Within PBEsol+D3, delafossite CuInO2 (R-3m) (+0.8% biaxial strain in the (11-20) plane) is found to have a strain-induced change in total energy of 1.417 meV/atom and a ⟨σ∥⟩ (tension positive) of 2.042 GPa.